Calculations on NbH3Cp2 adsorbed on Si-terminated NbSi2(10-12) precovered with 4.9 I per nm² (lateral cell area: 2.05 nm²) with optB88-vdW//rev-vdW-DF2 (remark: the same calculation in rev-vdW-DF2 missed its lab check on clean surfaces; the surface itself rearranges) yield an adsorption energy E_ads (negative = bound) of -1.28 eV and an adsorption energy difference from the bare surface (positive if weaker) of 0.26 eV.
With ωB97M-V//r2SCAN+rVV10, we obtain for acetic acid adsorbed on hydroxylated hexagonal La2O3(0001), with 10.0 OH per nm² (molecular adsorption, coverage 0.83 nm⁻²) (remark: not checked against measurements; one of several forms of this termination; the surface is metastable, as it has a lower form; at best metastable, as a reacted form is lower in r2SCAN+rVV10; a bond of the surface opens) an adsorption energy (negative if bound) of -0.84 eV.
Calculations on pyridine adsorbed on amorphous SiO2 with 4.1 OH per nm² (coverage 0.69 per nm², intact) with ωB97M-V//r2SCAN+rVV10 (remark: the same calculation in r2SCAN+rVV10 missed its lab check; one small patch, and a learned potential made the glass; the surface is metastable, as it has a lower form) yield an adsorption energy (negative if bound) of -1.12 eV.
Calculations on AlH(N(CH3)2)2 adsorbed on Al-terminated Al3Ti(110) with r2SCAN+rVV10//rev-vdW-DF2 (remark: the same calculation in rev-vdW-DF2 missed its lab check) yield an adsorption energy E_ads (negative = bound) of -3.07 eV and a formation energy ΔE_f with respect to solid aluminum and gaseous CH4, NH3 and H2 of 1.16 eV.
Calculations on HCN adsorbed on the N/Ti-terminated TiN(100) surface with r2SCAN+rVV10//rev-vdW-DF2 (remark: the same calculation in rev-vdW-DF2 missed its lab check) yield an adsorption energy E_ads (negative = bound) of -0.90 eV and a ΔE_f (vs. CH4(g), NH3(g), H2(g)) of 2.68 eV.
With RPBE-D3//r2SCAN+rVV10, we obtain for BF3 adsorbed on the clean Cu2O(111) surface (molecular adsorption, coverage 0.81 nm⁻²) (remark: not checked against measurements) an adsorption energy (negative if bound) of -0.92 eV.
Calculations on N2 adsorbate on 4H-SiC(0001) with a complete Si–OH termination layer (molecular adsorption, coverage 1.02 nm⁻²) with ωB97M-V//r2SCAN+rVV10 (remark: not checked against measurements; an idealized termination) yield an adsorption energy (negative if bound) of -0.11 eV.
Calculations on atomic N adsorbed on bare Mo(110) (coverage 0.89 per nm²) with RPBE (remark: the same calculation in r2SCAN+rVV10 missed its lab check) yield an adsorption energy (negative if bound) of -6.49 eV and an adsorption energy E_ads, with ½ E(N2) as the adsorbate reference of -1.43 eV.
With HSE06-D3//r2SCAN+rVV10, we obtain for SiH4 adsorbate on Si(111) with a complete Si–CH3 termination layer (molecular adsorption, coverage 0.87 nm⁻²) (remark: not checked against measurements) an adsorption energy (negative if bound) of -0.18 eV.
With r2SCAN+rVV10 in VASP, we obtain for SiBr4 on an initially clean TiO2(101) surface, anatase polymorph (molecular adsorption, coverage 0.86 nm⁻²) (remark: not checked against measurements; at best metastable, as a reacted form is lower in r2SCAN+rVV10) an adsorption energy (negative if bound) of -1.09 eV.
With optB88-vdW//rev-vdW-DF2, we obtain for cyclo[CH(SiH3)CHCHCHCH] adsorbate on the Si-terminated IrSi(011) facet (axes b < a < c) (remark: the same calculation in rev-vdW-DF2 missed its lab check; some starts fell apart, so it may be short-lived) an adsorption energy E_ads (negative = bound) of -1.57 eV and a ΔE_f (vs. SiH4(g), CH4(g), H2(g)) of 4.39 eV.
With ωB97M-V//r2SCAN+rVV10, we obtain for GaCl3 adsorbed on hydroxylated bixbyite In2O3(111), with 3.4 bridging OH per nm² (coverage 0.56 per nm², intact) (remark: not checked against measurements; counts from the monomer, though the vapour can be largely dimers) an adsorption energy (negative if bound) of -2.79 eV.